DFT results

HSE06 gives In6AlGa3P4As6 (Pm) an excess enthalpy over a mechanical mixture of R3m In₃Ga₂P₂As₃ and R3m In₃Al₂P₂As₃ of -1.969 meV atom⁻¹.
PBEsol gives In3AlGaP2As3 (Pm) an excess enthalpy over a mechanical mixture of R3m In₃Ga₂P₂As₃ and R3m In₃Al₂P₂As₃ of 1.005 meV atom⁻¹.